compound; space group; case; theory; remark; result
bixbyite In2O3; Ia-3; interstitial Al; HSE; -; distance between Al and its nearest neighbor O in the +3 charge state 1.73 Å
tetragonal PbTiO3; -; Al_Ti defect; HSE; this charge state isn't settled; "distance between Al and its nearest neighbor O in the +1 charge state 1.82 Å; Δr(Al) from the lattice site, q = +1 0.13 Å; distance between Al and its nearest neighbor O in the -1 charge state 1.77 Å; Δr(Al) from the lattice site, q = -1 0.07 Å"
MgO; -; Al_i defect; r²SCAN; -; "distance between Al and its nearest neighbor O in the +3 charge state 1.71 Å; distance between Al and its nearest neighbor O in the +1 charge state 1.80 Å"
cuprite (Cu2O); -; Al_i defect; HSE; this charge state isn't settled; "distance between Al and its nearest neighbor O in the +3 charge state 1.81 Å; distance between Al and its nearest neighbor O in the +1 charge state 1.76 Å"
rhombohedral BaTiO3; -; Al_Ba defect; DD-RSH-CAM; this charge state isn't settled; "distance between Al and its nearest neighbor O in the +1 charge state 1.81 Å; Δr(Al) from the lattice site, q = +1 1.43 Å; distance between Al and its nearest neighbor O in the 0 charge state 1.80 Å; Δr(Al) from the lattice site, q = 0 1.41 Å; distance between Al and its nearest neighbor O in the -1 charge state 1.83 Å; Δr(Al) from the lattice site, q = -1 1.08 Å"
α-quartz SiO2; P3221; interstitial Al; HSE; -; "distance between Al and its nearest neighbor O in the +3 charge state 1.80 Å; distance between Al and its nearest neighbor O in the +1 charge state 1.68 Å; distance between Al and its nearest neighbor O in the -1 charge state 1.72 Å"
cubic Y2O3; -; Al_Y defect, on the 8a site with 6 O neighbours at a mean 2.28 Å; HSE; this charge state isn't settled; "distance between Al and its nearest neighbor O in the +4 charge state 1.75 Å; Δr(Al) from the lattice site, q = +4 0.74 Å; distance between Al and its nearest neighbor O in the +3 charge state 1.76 Å; Δr(Al) from the lattice site, q = +3 0.65 Å; distance between Al and its nearest neighbor O in the +2 charge state 1.78 Å; Δr(Al) from the lattice site, q = +2 0.60 Å"
ordered PbZr0.5Ti0.5O3; R3m, rhombohedral; Al_Pb defect, on the 3a site with 9 O neighbours at a mean 2.77 Å; DD-RSH-CAM; -; "distance between Al and its nearest neighbor O in the +1 charge state 1.80 Å; Δr(Al) from the lattice site, q = +1 1.51 Å; distance between Al and its nearest neighbor O in the 0 charge state 1.80 Å; Δr(Al) from the lattice site, q = 0 1.47 Å"